First-principles data

Task: estimate the r2SCAN meta-GGA result for the (110) face of Mg2HgZnS4 (magnesium mercury zinc sulfide) (I-42m) (S-terminated, with 2 Mg beneath and, on the other side, HgZnS2-terminated, with S beneath).
Answer: mean E_surf 0.52 J m-2 and azimuthally averaged mean surface stress (tensile > 0) 0.1 N/m

Task: estimate the r²SCAN with HSE06 band edges result for F on O's site in CaAl2O4 (P21/c) (site 4e at 0.49 0.66 0.56, in the growth that favours it most).
Answer: formation energy at the VBM for charge state +1 -3.32 eV and formation energy at the VBM for charge state -1 7.62 eV